Simulation summary

Formula & Space group & Theory & Remark & Result \\
\hline
monoclinic YBO$_3$ & - & r2SCAN0 & - & theoretical min. direct gap 8.37 eV; density 4.57 g/cm3; ΔE vs. competing phases -91 meV/atom \\
Li$_3$Er$_3$Sb$_4$ & I-43d & DFT-r2SCAN & - & average volume per atom 22.6 Å³ per atom \\
CsMnP & P4/nmm & DFT-r2SCAN & - & average volume per atom 37.6 Å³ per atom \\
KAgTe & P6$_3$/mmc & HSEsol & - & total magnetic moment per atom 0.00 μ_B/atom \\
LaN & P6$_3$/mmc & DFT-PBE & - & total magnetic moment per atom 0.00 μ_B/atom \\
CaSc$_2$ThO$_6$ & Pmc2$_1$ & DFT-r2SCAN & - & average volume per atom 12.9 Å³ per atom \\
GdPd$_4$ & I4/m & DFT-r2SCAN & the crystal is unstable & energy change ΔE on giving off solid Gd 2.61 eV/atom \\
Na2CdSbS4 & P2 & DFT-r2SCAN & - & average volume per atom 23.6 Å³ per atom \\
TiNBr & Pca21 & HSE06+D3 & - & theoretical E$_{gap}$ 2.80 eV \\
Mg$_2$NbN$_3$ & Cc & DFT-HSE06 & - & theoretical min. direct gap 2.68 eV \\
Sr$_4$CoO$_5$ & P2$_1$/m & DFT-r2SCAN & - & total magnetic moment per atom 0.00 μ_B/atom \\
Nd$_2$IrP$_2$ & P6$_3$/mmc & DFT-r2SCAN & - & E$_{form}$ -1.43 eV/atom \\